Computed values

[DFT (r2SCAN)] AlN (space group P6_3mc), ordered alloy with C substituting for 1 of 8 Al atoms, wurtzite phase, neutral Al7CN8 cell with P3m1 symmetry, under uniaxial tensile stress in the [0001] direction (remark: run without spin, though a magnetic state lies lower at the highest stress): shortest C–N bond length at peak stress among bonds present in the unstrained crystal = 1.52 Å, longest C-N distance at maximum stress among pairs that are neighbours in the undeformed lattice = 1.77 Å, shortest Al–N bond length at peak stress among bonds present in the unstrained crystal = 1.86 Å, longest Al-N distance at maximum stress among pairs that are neighbours in the undeformed lattice = 2.05 Å